Formula  System  Functional  Remark  Change in transition-state energy from the clean surface, with both energies relative to the gas [eV]
the reaction Ru(acac)2(CO)2* → Ru(acac)2(CO)* + CO* on Ru(0001) precovered with 13.2 Al per nm²  1.59 nm² cell, acac: acetylacetonate  RPBE//rev-vdW-DF2  the barrier may be far too high, as the path may not begin at the reactant's lowest pose; the surface itself rearranges; the search may have missed a lower arrangement of the layer; it binds differently on the clean surface  0.82
the reaction N2H4* → 2 NH2* on Ir(211) precovered with 1.6 (Cp) per nm²  1.82 nm² cell  rev-vdW-DF2  this method missed its lab check on clean surfaces' barriers; the clean surface's cell may differ in width  0.45
bond cleavage in N₂H₄* to yield NH₂NH* and H* on Mo(110) with an acetylacetonate adlayer of 2.3 ligands nm⁻²  1.75 nm² cell, acac: acetylacetonate  optB88-vdW//rev-vdW-DF2  the same calculation in rev-vdW-DF2 missed its lab check on clean surfaces' barriers; the layer has a lower arrangement that the search missed; the clean surface's cell may differ in width  0.30
HCOOH(ads) → COOH(ads) + H(ads) on Me-amd-precovered (2.5 nm⁻²) Rh(111)  1.57 nm² cell, Me-amd: N,N'-dimethylacetamidinate  r2SCAN+rVV10//rev-vdW-DF2  the same calculation in rev-vdW-DF2 missed its lab check on clean surfaces' barriers; the barrier may be too high, as the path starts above the reactants' lowest state; the slab's lower magnetic state isn't used; the clean surface's value is doubtful; the clean surface's cell may differ in width  -0.22